DFT results

According to RPBE//rev-vdW-DF2, deposition of solid Mo from gaseous Mo(CO)6 and H2O by Mo(CO)6 + 3 H2O → Mo + 3 CO2 + 3 CO + 3 H2, with all other species gaseous (remark: this method missed its lab check, putting depositions too far uphill) has a ΔE_rxn (electronic) of 2.45 eV, a ΔG at 200 °C with each gas at 1 bar of -1.08 eV, a ΔG at 300 °C with each gas at 1 bar of -1.67 eV and a ΔG at 400 °C with each gas at 1 bar of -2.27 eV.
According to RPBE//rev-vdW-DF2, the reaction AlH3(N(CH3)3)(g) + 1/2 [NiCl2]2(g) → NiAl(s) + N(CH3)3(g) + 1/2 H2(g) + 2 HCl(g) (remark: this method missed its lab check, putting depositions too far uphill) has a ΔE_rxn (electronic) of -2.11 eV, a ΔG at 200 °C with each gas at 1 bar of -3.18 eV, a ΔG at 300 °C with each gas at 1 bar of -3.39 eV and a ΔG at 400 °C with each gas at 1 bar of -3.60 eV.
At the r²SCAN+rVV10//rev-vdW-DF2 level, deposition of solid W from gaseous WO2Cl2 and CH3CH(CH3)OH by WO2Cl2 + 3 CH3CH(CH3)OH → W + 3 CH3C(CH3)O + 2 HCl + 2 H2O, with all other species gaseous (remark: this method missed its lab check, putting depositions too far uphill) shows a ΔE_rxn (electronic) of 3.13 eV, a ΔG at 200 °C with each gas at 1 bar of 0.52 eV, a ΔG at 300 °C with each gas at 1 bar of 0.05 eV and a ΔG at 400 °C with each gas at 1 bar of -0.41 eV.
According to RPBE//rev-vdW-DF2, the reaction 2 MoOCl4(g) + 3 N2H4(g) → Mo2N(s) + 5/2 N2(g) + 8 HCl(g) + 2 H2O(g) (remark: this method missed its lab check, putting depositions too far uphill) has a ΔE_rxn (electronic) of -0.29 eV, a ΔG at 200 °C with each gas at 1 bar of -6.22 eV, a ΔG at 300 °C with each gas at 1 bar of -7.23 eV and a ΔG at 400 °C with each gas at 1 bar of -8.25 eV.
At the rev-vdW-DF2 level, the process CoH(PF3)4(gas) + 1/4 HCHO(gas) → Co(solid) + 4 PF3(gas) + 1/4 CH4(gas) + 1/4 H2O(gas) (remark: this method missed its lab check, putting depositions too far uphill) shows a ΔE_rxn (electronic) of 1.51 eV, a ΔG at 200 °C with each gas at 1 bar of -1.18 eV, a ΔG at 300 °C with each gas at 1 bar of -1.70 eV and a ΔG at 400 °C with each gas at 1 bar of -2.21 eV.
According to optB88-vdW//rev-vdW-DF2, the reaction Ni(iPr-amd)2(g) + 2 SiH4(g) → NiSi2(s) + 2 CH3CH(CH3)NCHCH3(g) + 2 CH3CN(g) + C2H2(g) + 6 H2(g) (iPr-amd: N,N'-diisopropylacetamidinate) (remark: this method missed its lab check, putting depositions too far uphill) has a ΔE_rxn (electronic) of 4.19 eV, a ΔG at 200 °C with each gas at 1 bar of -2.32 eV, a ΔG at 300 °C with each gas at 1 bar of -3.47 eV and a ΔG at 400 °C with each gas at 1 bar of -4.63 eV.
At the RPBE//rev-vdW-DF2 level, the reaction ScCp2Cl(g) + SiCl4(g) + 5/2 H2(g) → ScSi(s) + 5 C2H2(g) + 5 HCl(g) (remark: this method missed its lab check, putting depositions too far uphill) shows a ΔE_rxn (electronic) of 14.67 eV, a ΔG at 200 °C with each gas at 1 bar of 9.82 eV, a ΔG at 300 °C with each gas at 1 bar of 8.90 eV and a ΔG at 400 °C with each gas at 1 bar of 7.98 eV.
At the r²SCAN+rVV10//rev-vdW-DF2 level, the reaction Ru(hfac)2(CO)2(g) + SiH(CH3)3(g) → Ru(s) + SiH3OC(CF3)(CHC(CF3)(O))(g) + Hhfac(g) + 3/2 C2H4(g) + 2 CO(g) (Hhfac: hexafluoroacetylacetone (enol), hfac: hexafluoroacetylacetonate) (remark: this method missed its lab check, putting depositions too far uphill) shows a ΔE_rxn (electronic) of 5.18 eV, a ΔG at 200 °C with each gas at 1 bar of 2.07 eV, a ΔG at 300 °C with each gas at 1 bar of 1.49 eV and a ΔG at 400 °C with each gas at 1 bar of 0.92 eV.
According to rev-vdW-DF2, the reaction Co(CO)4(g) + 6 SiH2Cl2(g) → CoSi2(s) + 4 SiHCl3(g) + 4 CO(g) + 4 H2(g) (remark: this method missed its lab check, putting depositions too far uphill) has a ΔE_rxn (electronic) of 0.44 eV, a ΔG at 200 °C with each gas at 1 bar of -2.45 eV, a ΔG at 300 °C with each gas at 1 bar of -2.97 eV and a ΔG at 400 °C with each gas at 1 bar of -3.51 eV.
At the r²SCAN+rVV10//rev-vdW-DF2 level, HfSi(s) formation via HfF4(g) + 3 SiH3CH3(g) → HfSi(s) + 2 SiF2(g) + 3 H2(g) + 3 CH4(g) (remark: this method missed its lab check, putting depositions too far uphill) shows a ΔE_rxn (electronic) of 2.18 eV, a ΔG at 200 °C with each gas at 1 bar of 0.00 eV, a ΔG at 300 °C with each gas at 1 bar of -0.45 eV and a ΔG at 400 °C with each gas at 1 bar of -0.89 eV.
According to rev-vdW-DF2, the reaction Ni(EtCp)2(g) + 11/2 [AlH(CH3)2]2(g) → NiAl3(s) + 2 Al(EtCp)(CH3)2(g) + 6 Al(CH3)3(g) + 11/2 H2(g) (remark: this method missed its lab check, putting depositions too far uphill) has a ΔE_rxn (electronic) of 0.48 eV, a ΔG at 200 °C with each gas at 1 bar of -4.53 eV, a ΔG at 300 °C with each gas at 1 bar of -5.49 eV and a ΔG at 400 °C with each gas at 1 bar of -6.45 eV.
According to rev-vdW-DF2, the reaction 10/3 ZrAl3(s) + ZrF4(g) → 13/3 ZrAl2(s) + 4/3 AlF3(s) (remark: this method missed its lab check, putting depositions too far uphill) has a ΔE_rxn (electronic) of -2.76 eV, a ΔG at 200 °C with each gas at 1 bar of -1.52 eV, a ΔG at 300 °C with each gas at 1 bar of -1.28 eV and a ΔG at 400 °C with each gas at 1 bar of -1.04 eV.
At the RPBE//rev-vdW-DF2 level, the reaction 2 Ru(Me-amd)2(CO)2(g) + 3 SiH4(g) → Ru2Si3(s) + 4 CH3NCCH2(g) + 2 C2H4(g) + 4 CO(g) + 4 H2(g) + 4 NH3(g) (Me-amd: N,N'-dimethylacetamidinate) (remark: this method missed its lab check, putting depositions too far uphill) shows a ΔE_rxn (electronic) of 3.74 eV, a ΔG at 200 °C with each gas at 1 bar of -5.93 eV, a ΔG at 300 °C with each gas at 1 bar of -7.79 eV and a ΔG at 400 °C with each gas at 1 bar of -9.66 eV.
According to RPBE//rev-vdW-DF2, the reaction 2 Pt(s) + SiH4(g) → Pt2Si(s) + 2 H2(g) (remark: not checked against measurements) has a ΔE_rxn (electronic) of -2.13 eV, a ΔG at 200 °C with each gas at 1 bar of -2.63 eV, a ΔG at 300 °C with each gas at 1 bar of -2.72 eV and a ΔG at 400 °C with each gas at 1 bar of -2.82 eV.
At the RPBE//rev-vdW-DF2 level, the reaction Cu(P(CH3)3)(acac)(g) + [AlI3]2(g) + 2 H2(g) → CuAl(s) + Al(acac)I2(g) + P(CH3)3(g) + 4 HI(g) (acac: acetylacetonate) (remark: this method missed its lab check, putting depositions too far uphill) shows a ΔE_rxn (electronic) of 1.69 eV, a ΔG at 200 °C with each gas at 1 bar of 0.21 eV, a ΔG at 300 °C with each gas at 1 bar of -0.06 eV and a ΔG at 400 °C with each gas at 1 bar of -0.32 eV.
According to RPBE//rev-vdW-DF2, the reaction Ni(dmap)2(g) + 2 BH3(g) → Ni(s) + 2 BH2OCH(CH2N(CH3)2)(CH3)(g) + H2(g) (dmap: 1-dimethylamino-2-propoxide) (remark: this method missed its lab check, putting depositions too far uphill) has a ΔE_rxn (electronic) of -4.36 eV, a ΔG at 200 °C with each gas at 1 bar of -4.19 eV, a ΔG at 300 °C with each gas at 1 bar of -4.18 eV and a ΔG at 400 °C with each gas at 1 bar of -4.16 eV.
At the r²SCAN+rVV10//rev-vdW-DF2 level, the reaction Zr(N(CH3)2)3Cp(g) + 3 SiH2I2(g) → ZrSi2(s) + CpH(g) + SiI4(g) + 3 CH3NCH2(g) + 3 H2(g) + 2 HI(g) (remark: this method missed its lab check, putting depositions too far uphill) shows a ΔE_rxn (electronic) of 5.84 eV, a ΔG at 200 °C with each gas at 1 bar of 1.58 eV, a ΔG at 300 °C with each gas at 1 bar of 0.82 eV and a ΔG at 400 °C with each gas at 1 bar of 0.05 eV.
According to rev-vdW-DF2, the reaction RuCl2(CO)3(g) + Al(CH3)3(g) → RuAl(s) + 1/2 C2H6(g) + 2 CH3Cl(g) + 3 CO(g) (remark: this method missed its lab check, putting depositions too far uphill) has a ΔE_rxn (electronic) of 1.01 eV, a ΔG at 200 °C with each gas at 1 bar of -1.02 eV, a ΔG at 300 °C with each gas at 1 bar of -1.42 eV and a ΔG at 400 °C with each gas at 1 bar of -1.81 eV.
At the rev-vdW-DF2 level, the reaction Cu(hfac)2(g) + 7/3 Al(C2H5)3(g) → CuAl2(s) + 1/3 Al(C2H5)2(hfac)(g) + CF2CCHCCF(g) + 19/3 C2H4(g) + 10/3 CO(g) + 7 HF(g) (hfac: hexafluoroacetylacetonate) (remark: this method missed its lab check, putting depositions too far uphill) shows a ΔE_rxn (electronic) of 8.98 eV, a ΔG at 200 °C with each gas at 1 bar of -2.54 eV, a ΔG at 300 °C with each gas at 1 bar of -4.74 eV and a ΔG at 400 °C with each gas at 1 bar of -6.92 eV.
At the rev-vdW-DF2 level, the reaction 1/4 [Al(CH3)2Cl]2(g) + 1/4 [CuCl]4(g) → Cu(s) + 1/2 AlCl3(g) + CH3(g) (remark: this method missed its lab check, putting depositions too far uphill) shows a ΔE_rxn (electronic) of 1.07 eV, a ΔG at 200 °C with each gas at 1 bar of 0.34 eV, a ΔG at 300 °C with each gas at 1 bar of 0.22 eV and a ΔG at 400 °C with each gas at 1 bar of 0.09 eV.
According to rev-vdW-DF2, the net deposition reaction Nb(CH3)3Cl2 (g) + 9⁄4 SiH3CH3 (g) -> NbSi2 (s) + 1⁄4 SiCl2 (g) + 21⁄4 CH4 (g) + 3⁄2 HCl (g) (remark: this method missed its lab check, putting depositions too far uphill) has a ΔE_rxn (electronic) of -3.90 eV, a ΔG at 200 °C with each gas at 1 bar of -5.37 eV, a ΔG at 300 °C with each gas at 1 bar of -5.73 eV and a ΔG at 400 °C with each gas at 1 bar of -6.07 eV.
At the rev-vdW-DF2 level, the reaction 13/3 Al(CH3CH(CH2)CH3)3(g) + [RuCl2(CO)3]2(g) → Ru2Al3(s) + 4/3 AlCl3(g) + 13 CH3C(CH2)CH3(g) + 6 CO(g) + 13/2 H2(g) (remark: this method missed its lab check, putting depositions too far uphill) shows a ΔE_rxn (electronic) of 7.97 eV, a ΔG at 200 °C with each gas at 1 bar of -9.35 eV, a ΔG at 300 °C with each gas at 1 bar of -12.48 eV and a ΔG at 400 °C with each gas at 1 bar of -15.60 eV.
At the optB88-vdW//rev-vdW-DF2 level, the reaction Zr(CH3O)(MeCp)2(CH3)(g) + 25/6 Al(CH3CH(CH2)CH3)3(g) → ZrAl3(s) + 7/6 Al(MeCp)(g) + cyclo[C(CH2)CHCHCHCH](g) + 25/4 CH3CH(CH3)CH3(g) + 25/4 CH3C(CH2)CH3(g) + CO(g) + 35/12 H2(g) (remark: this method missed its lab check, putting depositions too far uphill) shows a ΔE_rxn (electronic) of 6.51 eV, a ΔG at 200 °C with each gas at 1 bar of -3.83 eV, a ΔG at 300 °C with each gas at 1 bar of -5.76 eV and a ΔG at 400 °C with each gas at 1 bar of -7.67 eV.
At the rev-vdW-DF2 level, the reaction Pt(CH3)2(CO)2(g) + 7/2 O2(g) → Pt(s) + 2 CO2(g) + 2 CO(g) + 3 H2O(g) (remark: this method missed its lab check, putting depositions too far uphill) shows a ΔE_rxn (electronic) of -13.79 eV, a ΔG at 200 °C with each gas at 1 bar of -15.18 eV, a ΔG at 300 °C with each gas at 1 bar of -15.47 eV and a ΔG at 400 °C with each gas at 1 bar of -15.76 eV.